DFT results

Si(100)-(2×1), with one NH2 and one H on each dimer, and every NH2 on the same side of the row, reaction N-H* + SiH2Cl2 → N-SiH2Cl* + HCl (first ligand exchange), 1.18 nm² cell by r²SCAN+rVV10 (remark: not checked against measurements) -> adsorption energy before reaction (negative if bound) -0.31 eV, overall reaction energy, from separated reactants to separated products 0.12 eV, reaction energy for the lowest-energy site found, between separated reactants and separated products 0.06 eV, reaction energy ΔE, separated reactants → adsorbed products (before desorption) -0.18 eV, desorption energy E_des (gaseous product) 0.30 eV
hydroxylated (0001) surface of α-quartz SiO2 with 9.7 geminal Si-OH groups per nm², etch step (*O)2SiF2 + Cl2(g) → (*O)SiClF2 + *OCl (Cl2 breaking the Si-O back bond), 1.44 nm² slab model by r²SCAN+rVV10 (remark: not checked against measurements) -> reactant adsorption energy (negative if bound) -0.37 eV